At the r2SCAN+U level, a random alloy of Ta2V0.333Mg0.667O6 in P42/mnm shows a mean absolute spin magnetic moment within V atomic spheres of 2.13 Bohr magnetons.

According to DFT-r2SCAN, a statistically disordered mixed crystal of Sc0.7Ti2.3InN in Pm-3m, no. 221 has a mean absolute spin magnetic moment within Ti atomic spheres of 0.37 Bohr magnetons.

According to r2SCAN+U, a statistically disordered mixed crystal of Ni2Si0.25Ge0.75O4 in Fd-3m, no. 227 has a mean absolute spin magnetic moment within Ni atomic spheres of 1.70 Bohr magnetons and a mean absolute spin magnetic moment within O atomic spheres of 0.07 Bohr magnetons.

At the r2SCAN+U level, a statistically disordered mixed crystal of V0.375Ge0.625O2 in P4_2/mnm, no. 136 shows a mean absolute spin magnetic moment within V atomic spheres of 0.82 Bohr magnetons.

According to r2SCAN+U, a statistically disordered mixed crystal of Y0.625Gd0.375TiO3 in Pnma, no. 62 has a mean absolute spin magnetic moment within Gd atomic spheres of 6.82 Bohr magnetons and a mean absolute spin magnetic moment within Ti atomic spheres of 0.68 Bohr magnetons.

At the r2SCAN+rVV10 level, a statistically disordered mixed crystal of Pt0.952Mo0.048S2 in P-3m1, no. 164 shows a mean absolute spin magnetic moment within Mo atomic spheres of 1.25 Bohr magnetons.

At the DFT-r2SCAN level, a random alloy of HfRh0.5Co0.5 in Pm-3m shows a mean absolute spin magnetic moment within Rh atomic spheres of 0.21 Bohr magnetons and a mean absolute spin magnetic moment within Co atomic spheres of 1.60 Bohr magnetons.

At the DFT-r2SCAN level, a random alloy of Gd0.75Bi0.25VO4 in I41/amd shows a mean absolute spin magnetic moment within Gd atomic spheres of 6.88 Bohr magnetons.

According to r2SCAN+U, a random alloy of Ni0.25Mg0.75WO4 in P2/c has a mean absolute spin magnetic moment within Ni atomic spheres of 1.71 Bohr magnetons.

According to r2SCAN+U, a statistically disordered mixed crystal of LaTi0.5Sc0.5O3 in Pnma, no. 62 has a mean absolute spin magnetic moment within Ti atomic spheres of 0.66 Bohr magnetons.

According to DFT-r2SCAN, a random alloy of SrTi0.5Ru0.5O3 in Pm-3m has a mean absolute spin magnetic moment within Ru atomic spheres of 1.11 Bohr magnetons and a mean absolute spin magnetic moment within O atomic spheres of 0.09 Bohr magnetons.

At the r2SCAN+U level, a statistically disordered mixed crystal of Ni0.25Mg0.75PdF6 in R-3, no. 148 shows a mean absolute spin magnetic moment within Ni atomic spheres of 1.73 Bohr magnetons.